Calculated properties

Q: What does SOGGA11 give for Mg<sub>2</sub>PdH<sub>4</sub> [I4/mmm]?
A: The bulk modulus is 67 GPa.

Q: What does DFT-PBEsol give for WCuAl [Imma]?
A: The bulk modulus is 218 GPa.

Q: What does DFT-HSE06 give for MoPt<sub>3</sub> [P6<sub>3</sub>/mmc]?
A: The bulk modulus is 297 GPa.

Q: What does DFT-PBEsol give for VSiP [P4/nmm] (on the lattice of TaSiP)?
A: The bulk modulus is 95 GPa.

Task: estimate the DFT-PBEsol result for NbAuIn [P6<sub>3</sub>/mmc] (on the lattice of NbAuAl).
Answer: bulk modulus 260 GPa

Q: What does PET-OMat-S (machine-learned potential) give for CuAgSn [R-3m]?
A: The bulk modulus is 75 GPa.

Q: What does DFT-r2SCAN give for NbCr3Al2C2 [P3m1]?
A: The bulk modulus is 195 GPa.

Q: What does DFT-PBEsol give for beta-MoNi<sub>4</sub>?
A: The bulk modulus is 253 GPa.

Q: What does PET-OMat-S (machine-learned potential) give for BaLa<sub>5</sub>S<sub>8</sub> [I-4]?
A: The bulk modulus is 65 GPa.

Q: What does MACE-MPA-0 (machine-learned potential) give for Mg<sub>4</sub>Pt<sub>2</sub>GaSn [P-6m2]?
A: The bulk modulus is 83 GPa.

Q: What does DFT-r2SCAN give for B2 PtAl?
A: The bulk modulus is 206 GPa.

Task: estimate the MACE-MPA-0+D3(BJ) (machine-learned potential) result for MgSn3O4 [P4mm] (remark: doubtful: the cell is unstable against strain in DFT).
Answer: bulk modulus 48 GPa

Q: What does PET-OMat-S (machine-learned potential) give for RuAgCo [Pmm2]?
A: The bulk modulus is 154 GPa.

Task: estimate the PET-OMat-S (machine-learned potential) result for La5InSe4 [I4/m].
Answer: bulk modulus 56 GPa

Q: What does SevenNet-l3i5 (machine-learned potential) give for Co6BSnPb [P4/nmm]?
A: The bulk modulus is 148 GPa.

Q: What does SevenNet-l3i5 (machine-learned potential) give for CuRhF<sub>6</sub> [P-3]?
A: The bulk modulus is 27 GPa.